When ordered In₀.₅Al₀.₂₅Ga₀.₂₅P₀.₅Sb₀.₅ [Pm, No. 6] is calculated with r2SCAN meta-GGA, the maximum zone-centre vibrational frequency of the computational cell is 362.2 cm-1 and the excess enthalpy over a mechanical mixture of Pm InGaPSb and Pm InAlPSb is 0.339 meV/atom. We ran HSE06+BSE on Rb₃LaBr₆ [C2/m, No. 12] (same cell size and shape as Rb₃LaCl₆) (remark: doubtful) and found that its binding energy E_bind of the lowest momentum-direct exciton is 1.718 eV, its spectral position of the lowest-energy bright exciton is 4.188 eV and its real part of the complex refractive index at 589 nm with excitonic effects is 1.913. When PbSi₄C₅ [P3m1, No. 156] is calculated with AK13, the hole effective mass mh* harmonically averaged over directions is 0.706 m0. When ordered Ta₃.₅Nb₀.₅Pt [Amm2, No. 38] is calculated with MACE-MPA-0 (machine-learned potential), the ΔEf is -0.25 eV/atom.